First-principles data

compound; symmetry; case; theory; result
TaRh5; No. 65; -; PBEsol; V/N 14.0 Å³/atom
Ru3NiGa2; No. 164; -; BEEF-vdW; average DOS within approximately ±0.2 eV of the Fermi level 1.003 states/eV per atom
TaWV2Se8; Imm2; no spin; rVV10; "average DOS within approximately ±0.4 eV of the Fermi level 0.681 states/eV per atom; total energy referenced to the ferromagnetically initialised calculation 79.07 meV per V atom"
Ta8Nb2VMo; No. 139; -; SG4; computed Eg 0.00 eV